[GGA-PBE] Zn₈La₄C₄As₃P (I4mm) (remark: doubtful): density of states within about 0.4 eV of the Fermi level = 0.138 states/eV per atom
[AM05] NaPt₃B (P6/mmm), neutral boron vacancy, 30-atom cell: density of states within about 0.4 eV of the Fermi level = 0.360 states/eV per atom
[LDA] Ti₃Co₂₀B₆ (Fm3̄m): density of states within about 0.4 eV of the Fermi level = 1.150 states/eV per atom, spin polarisation near the Fermi level = -37.88 %, largest spin moment on one atom = 0.999 μB
[GGA-PBE] PtPdSi₂ (Pmc2₁), under +2.4% of biaxial strain in the (010) plane (on the ordered crystal's own axes): density of states within about 0.4 eV of the Fermi level = 0.254 states/eV per atom
[GGA-PBE] C15 Laves phase BaPd₂, silver at the palladium position, 1 in 16 (remark: doubtful): density of states within about 0.4 eV of the Fermi level = 0.337 states/eV per atom
[AM05] Pt2CuAl6 (P-3m1): density of states within about 0.4 eV of the Fermi level = 0.333 states/eV per atom
[LAK] Ti₂CN (R3̄m), molybdenum at the titanium position, 25% Mo: density of states within about 0.4 eV of the Fermi level = 0.332 states/eV per atom
[RPBE+SOC] TiSnSe4, Bi substituting for Se (next to 1 Sn and 2 Ti) in a sheet, 12.5% Bi: density of states within about 0.4 eV of the Fermi level = 0.296 states/eV per atom